SnMoS4 (space group C2/m), atomically thin sheet, 1L nanosheet | DFT (LDA) | work function: 6.1 eV
W2MoSi6 (space group C222), (001) surface, 13.2 Å film | DFT-PBEsol | work function: 4.3 eV
Ti3O5, (001) film, about 10 Å thick, with V for the outermost Ti | DFT-r2SCAN | work function: 3.6 eV
ZrTaCN (space group R3m), (11-20) surface, 4.8 Å film | DFT-PBE | work function: 3.6 eV
CsCl-type MgAu, (110) surface, 6.9 Å thick film | PBE+D3 | work function: 4.1 eV
FeSe, As substituting for Se in a sheet, 25% As | DFT-PBEsol (remark: doubtful) | work function: 4.5 eV
fcc NiH, (001) surface, 5.5 Å thick film | DFT (LDA) | work function: 5.2 eV
hcp Cu, (0001) surface, 6.2 Å thick film | DFT-r2SCAN | work function: 4.8 eV; vs experimental value: Cu (Fm-3m): work function 4.8 eV (photoelectric)
anti-rutile Ti2N, (001) surface, 6.1 Å thick film | DFT-PBE | work function: 3.2 eV
IrPtGeSi (space group Pmn21), (100) surface, 5.4 Å thick film | DFT-PBEsol | work function: 4.9 eV
Ni3Sn2Sb2 (space group C2/m), (110) surface, 11.4 Å film | DFT-PBEsol | work function: 4.5 eV
Fe3CoPdNi (space group Amm2), (010) surface, 5.6 Å thick film | r2SCAN+rVV10 | work function: 4.6 eV
TiAl (space group P-6m2), (11-20) surface, 8.6 Å film | DFT-PBE | work function: 3.4 eV
W2Mo (space group P-3m1), (10-10) surface, 11.6 Å film | DFT-PBEsol | work function: 4.4 eV
Ni2Cu3 (space group C2/m), (001) surface, 8.0 Å thick film | DFT-PBE | work function: 4.5 eV
TiSTe (space group P3m1), sheet, 1 layer | r2SCAN+D3(BJ) | work function: 5.1 eV
ZrSnSe4 (space group P2/m), atomically thin sheet, 2-layer slab | DFT (LDA) | work function: 6.1 eV
MoTe2, Sb substituting for Te in a sheet, 12.5% Sb | DFT-HSE06 (remark: doubtful) | work function: 4.9 eV
NbW2 (space group I4/mmm), (100) surface, 4.8 Å thick film | DFT-PBE | work function: 3.8 eV
VW (space group Cmmm), (010) surface, 11.0 Å thick film | DFT-PBEsol | work function: 4.9 eV
B2 ScRu, (110) surface, 13.4 Å thick film | DFT-r2SCAN | work function: 4.2 eV
FeCo6 (space group R-3m), (11-20) surface, 6.1 Å thick film | DFT-PBEsol | work function: 4.5 eV
ordered NbAs0.5P0.5 (space group Imm2), (010) surface, 15.3 Å thick film | DFT-PBEsol | work function: 4.6 eV
Au6Cu (space group R-3m), (11-20) surface, 7.3 Å film | DFT-r2SCAN | work function: 5.0 eV
TaNb2CN2 (space group Imm2), (010) surface, 8.8 Å thick film | DFT-PBE | work function: 3.1 eV
Co (space group Fm-3m), (001) surface, 3.5 Å thick film | vdW-DF-cx | work function: 4.4 eV; vs experimental value: Co (fcc, Fm-3m): work function 5 eV
ordered Ta0.5Nb0.5N (space group P-6m2), (11-20) surface, 8.8 Å thick film | DFT-PBE | work function: 4.3 eV
RuNiSi4, (101) film, about 13 Å thick ({111} on the underlying cubic axes), with Ge for the outermost Si | DFT-PBEsol | work function: 4.5 eV
CuAl3 (space group C2/m), (010) surface, 9.8 Å thick film | DFT-PBEsol | work function: 4.2 eV
ThRu2B2 (space group Fddd), (001) surface, 7.5 Å thick film | DFT-r2SCAN | work function: 3.1 eV
YAg2 (space group I4/mmm), (100) surface, 5.4 Å thick film | DFT (LDA) | work function: 3.9 eV
ordered Hf0.25Zr0.75 (space group P-6m2), (11-20) surface, 6.4 Å thick film | DFT-PBEsol | work function: 3.3 eV